Task: estimate the r²SCAN result for Al8Ga3La3 [Immm, #71].
Answer: absorptive part of the interband relative permittivity at 0.5 eV 89, absorptive part of the interband relative permittivity at 0.75 eV 67, absorptive part of the interband relative permittivity at 1 eV 59, absorptive part of the interband relative permittivity at 1.25 eV 43, absorptive part of the interband relative permittivity at 1.5 eV 33 and absorptive part of the interband relative permittivity at 2 eV 28

Q: What does r²SCAN give for GaZn5Ir6 [Immm, #71]?
A: The real part of the relative permittivity at 633 nm is -0.37 and the imaginary part of the dielectric constant at a wavelength of 633 nm is 6.2.

Q: What does r²SCAN give for Sr2PdPt [Fm-3m]?
A: The absorptive part of the interband relative permittivity at 3 eV is 7.3 and the absorptive part of the interband relative permittivity at 5 eV is 3.5.

Task: estimate the r²SCAN+rVV10 result for C7H8O3 [P-1, #2].
Answer: m_e* (DOS) 9.4 m_e, N_C (300 K) 7.2e+20 cm⁻³, energy of the next conduction band above the lowest one 0.00 eV, hole mass 5.4 m_e, density of states effective mass of holes 8.6 m_e and effective density of states at the valence band edge at 300 K 6.3e+20 cm⁻³

Task: estimate the r²SCAN result for FeCr3 [Pm-3n, #223].
Answer: single-crystal elastic constant C11 291 GPa, single-crystal elastic constant C12 6.7 GPa and single-crystal elastic constant C44 89.2 GPa

Task: estimate the r²SCAN result for GaZn5Mn2 [Pbam, #55].
Answer: computed band gap 0.00 eV

Task: estimate the r²SCAN+rVV10 result for AlAuSe2 [P4_2/m, #84].
Answer: aluminum electric field gradient (V_zz) -0.87 ×10²¹ V/m², η of the EFG at Al 0.00, unsigned quadrupole coupling constant (QCC) of Al 3.08 MHz, highest nuclear quadrupole resonance frequency of aluminum 0.923 MHz, selenium electric field gradient (V_zz) 7.27 ×10²¹ V/m² and η of the EFG at Se 0.81

Task: estimate the r²SCAN result for Y4C2P [Cmcm, #63].
Answer: bulk modulus B 100 GPa

Q: What does r²SCAN give for Mg2RhIr2Zn5 [P4/mbm]?
A: The DOS at the Fermi level (SOC included) is 0.35 per eV per atom and the cohesive energy including spin-orbit coupling is 3.18 eV/atom.

Q: What does r²SCAN+rVV10 give for RbCsBr2 [P4/mmm, #123]?
A: The shortest Rb–Br distance is 3.56 Å and the shortest Cs–Br distance is 3.67 Å.

Task: estimate the r²SCAN+U result for Ni2ZnRb3F9 [P-3m1, #164].
Answer: m_e* (DOS) 7.7 m_e, N_C (300 K) 5.4e+20 cm⁻³, splitting between the lowest CB and the next like-spin CB 0.08 eV, hole mass 22 m_e, density of states effective mass of holes 32 m_e and effective density of states at the valence band edge at 300 K 4.5e+21 cm⁻³

Task: estimate the r²SCAN result for Sr5Ag2In [I4/mcm].
Answer: cell volume per atom 36.7 Å³ per atom

Q: What does r²SCAN+rVV10 give for C9H11N3O3S2 [P-1, #2]?
A: The avg. Bader charge (C) is 0.20 e, the avg. Bader charge (H) is 0.16 e, the avg. Bader charge (O) is -1.37 e, the avg. Bader charge (N) is -1.36 e and the avg. Bader charge (S) is 2.34 e.

Q: What does r²SCAN give for Ni2InP [Pmmn]?
A: The plasma frequency ω_p is 4.79 eV, the Fermi velocity v_F (rms) is 5.67 ×10⁵ m/s, the product of electrical resistivity ρ and carrier mean free path λ is 12.7 ×10⁻¹⁶ Ω m², the plasma frequency along the direction where it is lowest is 3.49 eV, the largest intraband plasma frequency is 5.98 eV and the figure of merit ρλ along the optimal transport axis is 8.70 ×10⁻¹⁶ Ω m².

Q: What does r²SCAN give for TaSrSbO6 [P-31c, #163]?
A: The modulus of rigidity (G) is 46.6 GPa, the modulus of elasticity is 121 GPa, the Poisson's ratio σ is 0.30, the ρ_calc is 6.17 g/cm3, the bulk modulus under hydrostatic loading is 87.3 GPa and the universal anisotropy index (5G_V/G_R + K_V/K_R − 6) is 1.3.

Q: What does r²SCAN give for Cu2CaF9 [P321, #150]?
A: The unsigned quadrupole coupling constant (QCC) of Cu is 30.2 MHz and the highest nuclear quadrupole resonance frequency of copper is 16.1 MHz.

Task: estimate the r²SCAN+rVV10 result for NiRb2S2 [Immm, #71].
Answer: shortest Ni–S distance 2.25 Å and shortest Rb–S distance 3.33 Å

Task: estimate the r²SCAN result for AlZr2Y [Cmcm, #63].
Answer: formation energy -0.20 eV/atom

Task: estimate the r²SCAN + SOC result for KGeCO7P [P2_1, #4].
Answer: spin-orbit-induced spin splitting in the valence band 0.00 meV and spin splitting of the conduction band 0.00 meV

Task: estimate the r²SCAN result for Ni2La2Ge3 [Cmcm, #63].
Answer: unscreened intraband plasma energy 2.05 eV, smallest principal value of unscreened ħω_p 1.65 eV, lowest bulk plasmon energy 14.79 eV, α_s (opaque sample) 49 %, T_vis of a 10 nm film 25 % and width of the hyperbolic frequency range 0.00 eV

Task: estimate the r²SCAN result for Al5Zn7Ca [Imm2, #44].
Answer: width of the hyperbolic frequency range 0.00 eV and mean interband ε″ (800–2500 nm) 79

Q: What does r²SCAN give for Zr5Si2Bi [I4/mcm]?
A: The number of electrons in occupied 4d states per Zr atom is 3.2, the normalized first moment of the occupied Zr 4d projected density of states about E_F is -1.58 eV, the number of electrons in occupied 3p states per Si atom is 2.9, the normalized first moment of the occupied Si 3p projected density of states about E_F is -2.89 eV, the number of electrons in occupied 6s states per Bi atom is 1.5 and the normalized first moment of the occupied Bi 6s projected density of states about E_F is -11.68 eV.

Task: estimate the r²SCAN+rVV10 shifted to the HSE06 gap result for Ac2LaRb3S6 [C2/m, #12].
Answer: direct absorption edge (α = 1 μm⁻¹) 3.78 eV, computed offset of the absorption onset above the band gap 0.14 eV, direct absorption edge (α = 10 μm⁻¹) 3.93 eV, 589 nm absorption coefficient due to k-conserving transitions 0.00 per μm and limiting efficiency of a 0.5-micrometre-thick solar cell based on the direct absorption spectrum 0.3 %

Task: estimate the r²SCAN result for MoLa3N5 [I4/mcm, #140].
Answer: molybdenum electric field gradient (V_zz) -1.40 ×10²¹ V/m², η of the EFG at Mo 0.00, unsigned quadrupole coupling constant (QCC) of Mo 0.747 MHz and highest nuclear quadrupole resonance frequency of molybdenum 0.224 MHz

Q: What does r²SCAN give for Mg2InTaO6 [R3]?
A: The E(VB) − E(VB−1) is 0.00 eV.

Q: What does r²SCAN+rVV10 give for Si2HI [P21]?
A: The electron effective mass m* is 0.33 m_e.

Task: estimate the HSE result for ThNiCsSe3 [P-1, #2].
Answer: computed smallest valence-to-conduction band separation at the same k-point 1.83 eV and computed band gap in the presence of spin-orbit coupling 1.83 eV

Q: What does r²SCAN give for Y2Pt4SnSi3 [P-4m2]?
A: The number of electrons in occupied 4d states per Y atom is 2.1, the normalized first moment of the occupied Y 4d projected density of states about E_F is -2.89 eV, the number of electrons in occupied 5d states per Pt atom is 9.0, the normalized first moment of the occupied Pt 5d projected density of states about E_F is -4.34 eV, the number of electrons in occupied 5s states per Sn atom is 1.3 and the normalized first moment of the occupied Sn 5s projected density of states about E_F is -8.66 eV.

Task: estimate the r²SCAN result for HfPt5Au2 [I4/mmm].
Answer: ρλ along the worst axis 28.7 ×10⁻¹⁶ Ω m²

Q: What does r²SCAN give for AuNbTa3 [P-1, #2]?
A: The width of the hyperbolic frequency range is 0.00 eV and the mean interband ε″ (800–2500 nm) is 68.

Task: estimate the r²SCAN+rVV10 result for C12H12O2 [P2_1/c, #14].
Answer: hole effective mass m_h* at 3° from [001] 2.3 m_e and hole effective mass at 3 degrees from the direction perpendicular to the bc plane 3.5 m_e

Task: estimate the r²SCAN+rVV10 result for TcSrCl6 [R-3, #148].
Answer: net magnetization 0.00 μ_B/atom